Computed values

zinc-blende GaSb (F-43m), Zr on Ga's site; DD-RSH-CAM; distance between Zr and its nearest neighbor Sb in the +1 charge state 2.87 Å; off-center displacement of Zr (charge state +1) 2.45 Å; distance between Zr and its nearest neighbor Ga in the 0 charge state 2.83 Å; off-center displacement of Zr (charge state 0) 2.45 Å; distance between Zr and its nearest neighbor Ga in the -1 charge state 2.83 Å; off-center displacement of Zr (charge state -1) 2.46 Å